Y2Pt9Sb in P4/mmm, Zr substituting for Y, 1 in 4 / HSE06 / average DOS within approximately ±0.4 eV of the Fermi level 0.331 states/eV per atom